Compound	Case	Functional	Remark	Mean initial-state C 1s binding-energy shift (relative to the mean line inside the 3C-SiC) [eV]	Lowest initial-state C 1s binding-energy shift (relative to the mean line inside the 3C-SiC) [eV]	Highest initial-state C 1s binding-energy shift (relative to the mean line inside the 3C-SiC) [eV]
SiO2 on 3C-SiC(001)	model's 78 C atoms bonded to four Si in the 3C-SiC in a stack	PBEsol on HSE06 geometries	atoms' shifts narrowly missed their lab check; one small model of the interface	-0.03	-0.50	0.49